First-principles data

## a-InGaZnO4 at a low density of 4.75 g/cm³, O atom (neighbours Ga at 1.84 Å (which has 4 O), Ga at 1.90 Å (4 O), In at 2.11 Å (4 O); 2.3 Å from the defect) at an O vacancy (charge +2; the missing O was bonded to 1 In and 2 Ga; nearest metals In at 2.5 Å, Ga at 2.6 Å, Ga at 2.8 Å, Zn at 3.3 Å and Zn at 3.3 Å)
r2SCAN results
remark: not checked against measurements; a learned potential made the glass; without the cell's charged background, about 0.2 eV higher per unit of positive charge; with the core hole its sign may differ
O 1s binding energy shift in the initial-state approximation, relative to the O mean in the pristine film: 0.70 eV
initial-state ΔBE(O 1s) vs. the same atom without the defect: 0.70 eV